Calculated properties

## wurtzite cadmium(II) sulfide (P63mc), under biaxial strain of +0.75% in the (0001) plane
r²SCAN results
calculated bandgap: 1.5 eV
measured: unstrained CdS (P63mc): band gap = 2.42 eV (bulk)

## Ge2ZrTiO6 (P4/mmm)
DFT-LDA results
volume: 12 A^3/atom

## SnGeSe2, sheet
revPBE results
calculated Eg^dir: 1.094 eV

## Mn3FeNi12 (P4/mmm), under biaxial strain of +4.5% in the (001) plane
DFT-LDA results
(001) out-of-plane strain: -5.549 %

## HfSnO4 (P-4m2), under 3 GPa
GW (G0W0 from LDA) results
calculated Eg^dir: 3.379 eV

## BaFe2HfO6 (R32)
GGA-PBEsol results
calculated bandgap: 0.0 eV

## LuIn3 (Pm-3m)
rSCAN results
remark: doubtful
mean magnitude of the group velocity on the Fermi surface: 7.582 10⁵ m/s

## TaNb3 (Fm-3m), under biaxial strain of +2% in the (001) plane, other dimensions fixed
PW91 results
electronic DOS in a window of about ±0.2 eV centered on the Fermi energy: 1.524 states/eV per atom
mean magnitude of the group velocity on the Fermi surface: 5.120 10⁵ m/s

## Ca3PBi (P-6m2)
PET-OMat-S (machine-learned potential) results
volume: 37 A^3/atom

## WMoTe4 (P-6m2), under 1.5 GPa
rev-vdW-DF2 results
volumetric change: -3.482 %

## Re4S3Se2Te3 (P3m1)
PBE+D3(BJ) results
formation enthalpy: -0.1 eV/atom

## BaCuCoAs2 (I-4m2), under biaxial strain of -3% in the (001) plane, other dimensions fixed
GGA-PBE results
magnetization M: 0.2 Bohr magnetons per atom

## Ti2CGe MAX phase (P63/mmc), +2% uniaxial deformation along [0001]
GGA-PBEsol results
volume: 13 A^3/atom

## In3Ga2AlAs6 (P-4m2), +3.6% uniaxial deformation along [100]
DFT-LDA results
calculated bandgap: 0.0 eV

## Ga3ScO6 (R3)
GFN1-xTB (tight binding) results
volume: 10 A^3/atom

## GeBiSbTe4 (R3m)
rVV10 results
volume: 33 A^3/atom